Calculated properties

When monoclinic AuTeI (space group P2$_{1}$/c) is calculated with r2SCAN, the minimum interatomic distance is 2.651 Å.